Task: estimate the DFT (r2SCAN) result for Rh$_6$NiCr$_5$ [Immm, orthorhombic].
Answer: N_3d(E$_F$) of Cr in states/(eV·Cr atom) 0.70, N_3d(E$_F$) of Ni in states/(eV·Ni atom) 0.83 and N_4d(E$_F$) of Rh in states/(eV·Rh atom) 0.63

Q: What does DFT (r2SCAN) give for MnPd14Te [Amm2]?
A: The N_3d(E$_F$) of Mn in states/(eV·Mn atom) is 0.17, the N_4d(E$_F$) of Pd in states/(eV·Pd atom) is 1.16, the N_5s(E$_F$) of Te in states/(eV·Te atom) is 0.085 and the N_5p(E$_F$) of Te in states/(eV·Te atom) is 0.54.